Q: What does r2SCAN with HSE06's shift give for titanium lead oxide glass (Ti<sub>0.61</sub>Pb<sub>0.39</sub>O<sub>1.61</sub>) (remark: a learned potential made the glass)?
A: The calculated Tauc band gap is 3.67 eV and the refractive index at a wavelength of 633 nm is 2.356.